| Crystal | Case | Method | Remark | Result |
|---|---|---|---|---|
| wurtzite AlN with Mg on 4.17% of the cation sites and Si on 4.17% of the cation sites | stress-free, one quasi-random Al44Mg2Si2N48 cell | r²SCAN+rVV10 | this method missed its lab check | piezoelectric coupling coefficient k$_t$^2 6.8 % |
| the aqueous equilibrium [Cu(H2O)4]⁺ + S2O3²⁻ ⇌ [Cu(S2O3)(H2O)3]⁻ + H2O | ligand, in any protonation state: thiosulfate | ωB97M-V/C-PCM//B3LYP-D4 with no outer waters | the same calculation in ωB97M-V/SMD missed its lab check | lg K for complex formation at 25 °C 14.7 |